Simulation summary

Li₄Ni₃Sn(PO₄)₄ (Pm) | HSE06, on the structure from r2SCAN+U | electronic permittivity 3.10
SrCa₃La₂Sb₂O₁₂ (P1) | r2SCANh | electronic permittivity 3.65 | lowest optical vibration at Γ 90 cm⁻¹ | highest vibration at Γ, with the longitudinal shift 709 cm⁻¹
Sr₂PbO₄ (Cmce) | HSE06 | electronic permittivity 3.96 | lowest optical vibration at Γ -82 cm⁻¹ | highest vibration at Γ, with the longitudinal shift 661 cm⁻¹
clinopyroxene SrMnGe₂O₆ | HSE06, on the structure from r2SCAN+U | electronic permittivity 3.28
Bi₂Si₃O₉ (P6₃/m) | HSE06 | electronic permittivity 3.20 | lowest optical vibration at Γ 63 cm⁻¹ | highest vibration at Γ, with the longitudinal shift 1107 cm⁻¹
Bi₂₄Sb₂O₄₁ (P222) | r2SCAN | electronic permittivity 5.59 | lowest optical vibration at Γ 23 cm⁻¹ | highest vibration at Γ, with the longitudinal shift 716 cm⁻¹ | mean frequency of the polar vibrations 46 cm⁻¹
Ca₂MgO₃ (P3̄m1) | r2SCAN0 | electronic permittivity 3.18 | lowest optical vibration at Γ 171 cm⁻¹ | highest vibration at Γ, with the longitudinal shift 636 cm⁻¹
defect chalcopyrite HgGa₂Te₄ | r2SCANh | electronic permittivity 9.10 | lowest optical vibration at Γ 43 cm⁻¹ | highest vibration at Γ, with the longitudinal shift 223 cm⁻¹
Rb₂TiCl₄F₂ (C2/m) | r2SCANh | electronic permittivity 2.60 | lowest optical vibration at Γ 46 cm⁻¹ | highest vibration at Γ, with the longitudinal shift 664 cm⁻¹
WSiO₅ (C2/c) | HSE06 | electronic permittivity 3.98 | lowest optical vibration at Γ -236 cm⁻¹ | highest vibration at Γ, with the longitudinal shift 1160 cm⁻¹
SrTaF₇ (P2₁/m) | r2SCAN | electronic permittivity 2.39 | lowest optical vibration at Γ 45 cm⁻¹ | highest vibration at Γ, with the longitudinal shift 664 cm⁻¹
La3GaO6 (Cmc21) | r2SCAN | electronic permittivity 4.03
Tb₃In₅S₁₂ (P2₁/m) | HSE06 | electronic permittivity 6.70 | lowest optical vibration at Γ 20 cm⁻¹ | highest vibration at Γ, with the longitudinal shift 377 cm⁻¹
InI₂ (Pnna) | r2SCANh | electronic permittivity 4.39 | lowest optical vibration at Γ 15 cm⁻¹ | highest vibration at Γ, with the longitudinal shift 199 cm⁻¹
perovskite SrBiO₃ | HSE06 | electronic permittivity 5.69 | lowest optical vibration at Γ 59 cm⁻¹ | highest vibration at Γ, with the longitudinal shift 588 cm⁻¹
BiNiO(AsO₄) (P1̄) | HSE06, on the structure from r2SCAN+U | electronic permittivity 4.12
tetragonal BaO₂ (I4/mmm) | r2SCAN | electronic permittivity 3.36 | lowest optical vibration 169 cm⁻¹ | highest vibration at Γ, with the longitudinal shift 908 cm⁻¹
In₃AlSb₄ (P4̄3m) | r2SCAN | electronic permittivity 13.33
InPS₄ (I4̄) | HSE06 | electronic permittivity 4.76 | lowest optical vibration at Γ 81 cm⁻¹ | highest vibration at Γ, with the longitudinal shift 594 cm⁻¹
Li₂HgSiO₄ (I4̄2m) | r2SCAN | electronic permittivity 3.68 | lowest optical vibration at Γ 59 cm⁻¹ | highest vibration at Γ, with the longitudinal shift 963 cm⁻¹ | mean frequency of the polar vibrations 84 cm⁻¹
Bi₂CuFeO₆ (R3) | HSE06, on the structure from r2SCAN+U | electronic permittivity 9.28
LiZnBO₃ (Cc) | r2SCANh | electronic permittivity 2.87 | lowest optical vibration at Γ 107 cm⁻¹ | highest vibration at Γ, with the longitudinal shift 1446 cm⁻¹
Sc₃AlO₆ (R3̄) | r2SCAN0 | electronic permittivity 3.59 | lowest optical vibration at Γ 180 cm⁻¹ | highest vibration at Γ, with the longitudinal shift 792 cm⁻¹
ErCuO₂ (R3̄m) | r2SCANh | electronic permittivity 4.35 | lowest optical vibration at Γ 117 cm⁻¹ | highest vibration at Γ, with the longitudinal shift 734 cm⁻¹
Sr₄CaO₅ (I4/m) | PBE0 | electronic permittivity 3.35 | lowest optical vibration at Γ 129 cm⁻¹ | highest vibration at Γ, with the longitudinal shift 498 cm⁻¹
K₄NaNb₅O₁₅ (Pm) | r2SCANh | electronic permittivity 4.58 | lowest optical vibration at Γ -59 cm⁻¹ | highest vibration at Γ, with the longitudinal shift 912 cm⁻¹
Nb₄VO₁₂ (P1) | HSE06, on the structure from r2SCAN+U | electronic permittivity 4.96
ZnBe2Te3 (Cc) | HSEsol | electronic permittivity 7.11 | lowest optical vibration at Γ 59 cm⁻¹ | highest vibration at Γ, with the longitudinal shift 496 cm⁻¹
Bi₂Mo₃O₁₂ (P2₁/c) | HSE06 | electronic permittivity 4.40 | lowest optical vibration at Γ 30 cm⁻¹ | highest vibration at Γ, with the longitudinal shift 1029 cm⁻¹
BaV₂O₆ (C222) | r2SCAN | electronic permittivity 3.60 | lowest optical vibration at Γ 4 cm⁻¹ | highest vibration at Γ, with the longitudinal shift 1031 cm⁻¹ | mean frequency of the polar vibrations 4 cm⁻¹
forsterite (Mg2SiO4) (Pnma) | HSE06 | electronic permittivity 2.68 | lowest optical vibration at Γ 99 cm⁻¹ | highest vibration at Γ, with the longitudinal shift 1082 cm⁻¹
low-pressure Mg₃BN₃ | r2SCAN | electronic permittivity 3.84 | lowest optical vibration at Γ 53 cm⁻¹ | highest vibration at Γ, with the longitudinal shift 1848 cm⁻¹ | lowest polar vibration 187 cm⁻¹ | static birefringence 1.17